Simulation summary

Ni2TiAl (Fm-3m)
functional: PBE
density ρ: 6.22 g cm⁻³
cohesive energy per atom: 5.18 eV atom⁻¹
density of states at the Fermi level: 0.90 per eV per atom
measured: density = 6.38 g/cm³ (DO3)

CuNbI6 (P-1)
functional: HSE06
calculated Eg (direct): 0.89 eV

Pt2PrSi2 (P4/nmm)
functional: PBE
E_f: -1.1 eV atom⁻¹

CoLaGe (I4_1md)
functional: r2SCAN
net spin moment: 0.0 μ_B/atom

PaCoAs2 (P4/nmm)
functional: r2SCAN
remark: the magnetic order is undecided
largest site-resolved magnetic moment: 1.29 μB
Js: 0.13 T
Fermi-level spin polarization magnitude: 22 %
FM stabilisation energy against the most favourable competing order: 0.0 meV per magnetic atom

NaBeSO5H (P2_1/c)
functional: r2SCAN+rVV10
calculated energy band gap: 6.5 eV

V2MgO5 (Cmcm)
functional: PBEsol
frontier d bandwidth Wd: 1.09 eV
magnitude of the largest tight-binding hopping matrix element of the frontier d bands: 0.104 eV
dimensionality of the strong-hopping network: 2
energy spread of the frontier d-orbital levels: 0.00 eV

Rb2Cs4Se3 (P4_2/mnm)
functional: PBE
net spin moment: 0.0 μ_B/atom

SbAsP2Se6 (P1), spin-paired calculation
functional: vdW-DF-cx
average volume per atom: 25 Å^3/atom

VFe3O6 (C2/m)
functional: r2SCAN+U
net spin moment: 0.0 μ_B/atom

Ni2(OH)4·H2O (P1)
functional: r2SCAN+rVV10
E_f: -1.1 eV atom⁻¹

AlLi5Si2 (Pmmn)
functional: PBE
net spin moment: 0.0 μ_B/atom